Computed values

crystal & symmetry & system & theory & remark & result & experiment \\
\hline
BaSr & - & slab cut parallel to the (010) plane, roughly 13 Å in thickness, a {110} face of the cubic parent, outermost barium substituted with calcium & PBEsol & - & theoretical E_gap 0.00 eV & - \\
InScN2 & P3m1 & (11-20) surface, 7.1 Å film & AM05 & - & E_vac − E_VBM 4.39 eV & - \\
Be4La2YScO10 & P1 & - & PBE & doubtful & harmonic mean of the directional hole effective masses 1.415 m₀ & - \\
Na3SbO4 & P-43n & P substituting for Sb, 1 in 4 & r2SCAN & - & cell length a 6.125 angstrom; average distance from the impurity site to the 4 nearest atoms 1.555 angstrom; change in cell volume per atom -3.376 % & - \\
ScInGa2O6 & P-3m1 & - & PBEsol & - & ε(0) 18.0 & - \\
Si2CGe & P3m1 & (11-20) surface, 5.3 Å film & PBE & - & surface formation energy 1.01 J m-2 & - \\
WMoS2Te2 & P-6m2 & - & PBE+D3(BJ) & - & cell length a 3.312 angstrom; length of lattice vector c 12.83 angstrom & - \\
CaCdPb & P-62m & (10-10) surface, 20.0-Å-thick slab & PBE & - & average DOS within approximately ±0.2 eV of the Fermi level 0.295 states/eV per atom & - \\
gray selenium (Se) & - & neutral O in an interstitial position (O_{i}), 27 atoms per supercell & HSE06@PBE & - & theoretical widest DOS gap near the Fermi level EF 0.982 eV; theoretical energy of the lowest unoccupied state relative to the highest occupied state 0.982 eV & undoped Se (hexagonal, P3121): band gap 1.74 eV (300 K, direct) \\
InAs & - & slab cut parallel to the (110) plane, ~13 Å thick & PBE0@PBE & - & E_vac − E_VBM 5.54 eV & - \\
WMoN2 & Pmm2 & S atom occupying a N lattice site (SN) (next to 4 Mo and 2 W), 12.5% S substitution & AM05 & - & average DOS within approximately ±0.4 eV of the Fermi level 0.549 states/eV per atom & - \\
Sn2GeSiO8 & Cmm2 & (100) surface, 9.6-Å-thick slab & MACE-MPA-0 (machine-learned potential) & - & surface formation energy 1.00 J m-2 & - \\